third transition state in the aqueous cleavage of the Zr-N bond of ZrF3-NH2 (a cluster model of the oxidised surface of a nitride of Zr) by H2O2 (keeping its O-O bond), 3 further explicit waters, etchant at 1 mol/L, a path on which the metal first binds the new group; at this point: Zr-N breaks
functional: B3LYP-D4/C-PCM
Zr-N distance (bond to the leaving group): 3.007 Å
magnitude of the imaginary frequency: 152 cm-1